DFT results

- orthorhombic MnAl2 in Cmmm: r2SCAN ε″ (interband, 0.5 eV) 44, ε″ (interband, 0.75 eV) 49, ε″ (interband, 1 eV) 42, ε″ (interband, 1.25 eV) 37, ε″ (interband, 1.5 eV) 36, ε″ (interband, 2 eV) 31
- tetragonal ScRhZn2 in I4/mmm: r2SCAN ε″ (interband, 0.5 eV) 12, ε″ (interband, 0.75 eV) 4.8, ε″ (interband, 1 eV) 5.6, ε″ (interband, 1.25 eV) 10, ε″ (interband, 1.5 eV) 14, ε″ (interband, 2 eV) 17
- monoclinic Ca8Pd2Sn in C2/m: r2SCAN ε″ (interband, 3 eV) 5.6, ε″ (interband, 5 eV) 4.1
- orthorhombic BaLaPd2In4 in Amm2: r2SCAN ε″ (interband, 0.5 eV) 70, ε″ (interband, 0.75 eV) 34, ε″ (interband, 1 eV) 28, ε″ (interband, 1.25 eV) 27, ε″ (interband, 1.5 eV) 22, ε″ (interband, 2 eV) 22
- FeRhCu2 in I-4m2: r2SCAN ε″ (interband, 3 eV) 15, ε″ (interband, 5 eV) 5.7
- triclinic Mg5Ag4Zn2 in P-1: r2SCAN ε″ (interband, 3 eV) 7.4, ε″ (interband, 5 eV) 1.6
- LaPtIn6 in P4/mmm: r2SCAN ε″ (interband, 3 eV) 16, ε″ (interband, 5 eV) 5.4
- tetragonal LiPaPt6 in P4/mmm: r2SCAN ε″ (interband, 0.5 eV) 45, ε″ (interband, 0.75 eV) 35, ε″ (interband, 1 eV) 21, ε″ (interband, 1.25 eV) 22, ε″ (interband, 1.5 eV) 31, ε″ (interband, 2 eV) 23
- rhombohedral Ni2ZnGa4 in R-3m: r2SCAN ε″ (interband, 0.5 eV) 102, ε″ (interband, 0.75 eV) 59, ε″ (interband, 1 eV) 37, ε″ (interband, 1.25 eV) 21, ε″ (interband, 1.5 eV) 15, ε″ (interband, 2 eV) 16
- hexagonal Cr4InGeC2 in P-6m2: r2SCAN ε″ (interband, 3 eV) 15, ε″ (interband, 5 eV) 11
- monoclinic LaAuGa4 in P21/m: r2SCAN ε″ (interband, 0.5 eV) 117, ε″ (interband, 0.75 eV) 79, ε″ (interband, 1 eV) 50, ε″ (interband, 1.25 eV) 37, ε″ (interband, 1.5 eV) 30, ε″ (interband, 2 eV) 25
- trigonal Ca3Pt2Zn2P4 in P-3m1: r2SCAN ε″ (interband, 0.5 eV) 0.70, ε″ (interband, 0.75 eV) 0.51, ε″ (interband, 1 eV) 1.6, ε″ (interband, 1.25 eV) 9.5, ε″ (interband, 1.5 eV) 12, ε″ (interband, 2 eV) 5.5